the OCHC(O)O/Cu(111) adsorption system was studied in rev-vdW-DF2, where its shortest O–Cu bond length between adsorbate and surface equals 1.99 Å, its longest O–C bond in the adsorbed species equals 1.27 Å, its adsorbate C–H bond length equals 1.11 Å and its C–C bond length in the adsorbate equals 1.54 Å.